Formula	System	Functional	Remark	0 K thermochemical limit for the reaction [eV]
gas-phase dissociative ionization e⁻ + c-C4F7 → c-C4F6 + F⁺ + 2 e⁻	parent molecule: heptafluorocyclobutyl radical	r2SCAN-D4//ωB97X-D3(BJ)	not checked against measurements	20.02
gas-phase dissociative ionization e⁻ + NiCl2(NCMe) → NiCl(NCMe) + Cl⁺ + 2 e⁻	NCMe: acetonitrile	r2SCAN-D4//ωB97X-D3(BJ)	not checked against measurements; the double hybrid and the other functionals disagree	16.18
gas-phase dissociative ionization e⁻ + AlH2(NEt2) → AlH(NEt2) + H⁺ + 2 e⁻	-	CCSD(T)//ωB97X-D3(BJ)	not checked against measurements	17.26
gas-phase DI channel e⁻ + ZrCl$_{2}$Br → 2e⁻ + ZrClBr⁺ + Cl	-	B2GP-PLYP-D3(BJ)//ωB97X-D3(BJ)	not checked against measurements	12.45
gas-phase dissociative electron attachment e⁻ + TeMe(SH) → Te(SH)⁻ + CH3	-	r2SCAN-D4//ωB97X-D3(BJ)	not checked against measurements	0.04
the gas-phase dissociative electron attachment e⁻ + Ga(MeCp)Me2 → Ga(MeCp)Me + CH3⁻	-	r2SCAN-D4//ωB97X-D3(BJ)	not checked against measurements	3.04
polar dissociation of an isolated TeOF molecule to TeF⁺ and O⁻ by electron impact	-	PBE0-D3(BJ)//ωB97X-D3(BJ)	not checked against measurements	11.64
the gas-phase dissociative electron attachment e⁻ + RhMeF2 → RhF2⁻ + CH3	-	ωB97M-V//ωB97X-D3(BJ)	not checked against measurements	-0.78
gas-phase ion-pair formation e⁻ + TaCl2(OMe) → TaCl2⁻ + OCH3⁺ (rearranged) + e⁻	-	CCSD(T)//ωB97X-D3(BJ)	not checked against measurements; a ground state's spin is unsure	10.66
polar dissociation of an isolated TeOCl molecule to TeO⁺ and Cl⁻ by electron impact	-	CCSD(T)//ωB97X-D3(BJ)	not checked against measurements	8.14
gas-phase dissociative ionization e⁻ + GaCpMe → GaCp + CH3⁺ + 2 e⁻	-	CCSD(T)//ωB97X-D3(BJ)	not checked against measurements	10.05
dissociative ionization of gas-phase IrI(CO)2 by electron impact to give Ir(CO)2⁺ + I + 2e⁻	-	ωB97M-V//ωB97X-D3(BJ)	not checked against measurements; a ground state's spin is unsure	11.04
gas-phase dissociative electron attachment e⁻ + BCl(NEt2) → B(NEt2) + Cl⁻	-	ωB97M-V//ωB97X-D3(BJ)	not checked against measurements	0.06
gas-phase dissociative ionization e⁻ + NiCp(OH) → NiCp + OH⁺ + 2 e⁻	-	PBE0-D3(BJ)//ωB97X-D3(BJ)	not checked against measurements	16.97
gas-phase dissociative electron attachment e⁻ + CuEt → Cu⁻ + C2H5	-	r2SCAN-D4//ωB97X-D3(BJ)	not checked against measurements	0.97
the gas-phase dissociative ionization e⁻ + AlMe2Ph → AlMe2⁺ + Ph + 2 e⁻	-	CCSD(T)//ωB97X-D3(BJ)	not checked against measurements	10.25
gas-phase dissociative electron attachment e⁻ + SiMeF → SiF⁻ + CH3	-	ωB97M-V//ωB97X-D3(BJ)	not checked against measurements	2.54
the gas-phase dissociative electron attachment e⁻ + c-C4H3F5 → C4H3F4⁻ (SMILES F[C]1CC(F)C1(F)F) + F	parent molecule: 1,1,2,2,3-pentafluorocyclobutane	B2GP-PLYP-D3(BJ)//ωB97X-D3(BJ)	not checked against measurements	3.55
the gas-phase ion-pair formation e⁻ + CF2Br → CFBr⁺ + F⁻ + e⁻	-	ωB97M-V//ωB97X-D3(BJ)	not checked against measurements	10.49
the gas-phase dissociative electron attachment e⁻ + ZrCl3(OAc) → ZrCl2(OAc) + Cl⁻	-	B2GP-PLYP-D3(BJ)//ωB97X-D3(BJ)	not checked against measurements	1.27
gas-phase dissociative ionization e⁻ + ZnCl(StBu) → Zn(StBu)⁺ + Cl + 2 e⁻	-	PBE0-D3(BJ)//ωB97X-D3(BJ)	not checked against measurements	11.94
dissociation of an isolated OAc molecule into CH$_{3}$CO and O⁻ upon capture of a free electron	parent molecule: the neutral radical of the acetato ligand	PBE0-D3(BJ)//ωB97X-D3(BJ)	not checked against measurements	3.13
the gas-phase dissociative ionization e⁻ + SnH2(tBu) → SnH2 + tBu⁺ + 2 e⁻	-	r2SCAN-D4//ωB97X-D3(BJ)	not checked against measurements	8.03
gas-phase DEA channel ScCl$_{2}$(NCO) + e⁻ → ScCl$_{2}$⁻ + NCO	-	CCSD(T)//ωB97X-D3(BJ)	not checked against measurements; spin-contaminated	3.85
gas-phase DEA channel Ni(CO)$_{3}$ + e⁻ → Ni(CO)$_{2}$⁻ + CO	-	r2SCAN-D4//ωB97X-D3(BJ)	not checked against measurements; the double hybrid and the other functionals disagree	0.93
gas-phase DI channel e⁻ + TaO(NH$_{2}$)$_{2}$ → 2e⁻ + Ta(NH$_{2}$)$_{2}$⁺ + O	-	CCSD(T)//ωB97X-D3(BJ)	not checked against measurements; a ground state's spin is unsure	14.77
the gas-phase dissociative electron attachment e⁻ + TeEtCl → TeEt + Cl⁻	-	ωB97M-V//ωB97X-D3(BJ)	not checked against measurements	-0.93
gas-phase ion-pair formation e⁻ + RhCp(CO)(py) → RhCp(CO)⁻ + pyridine⁺ + e⁻	py: pyridine	ωB97M-V//ωB97X-D3(BJ)	not checked against measurements	9.11
gas-phase dissociative ionization e⁻ + SnMe3(CH2tBu) → SnMe3⁺ + CH2tBu + 2 e⁻	-	B2GP-PLYP-D3(BJ)//ωB97X-D3(BJ)	not checked against measurements	9.17
gas-phase dissociative electron attachment e⁻ + TaCl3(NEtMe) → TaCl2(NEtMe) + Cl⁻	-	PBE0-D3(BJ)//ωB97X-D3(BJ)	not checked against measurements; a ground state's spin is unsure	1.19
gas-phase dissociative electron attachment e⁻ + V(OiPr)2 → V(OiPr) + OiPr⁻	-	ωB97M-V//ωB97X-D3(BJ)	not checked against measurements	3.08
gas-phase dissociative ionization e⁻ + Ni(vtms)(CO)2 → Ni(CO)2 + SiMe3(vinyl)⁺ + 2 e⁻	vtms: vinyltrimethylsilane	B2GP-PLYP-D3(BJ)//ωB97X-D3(BJ)	not checked against measurements	10.90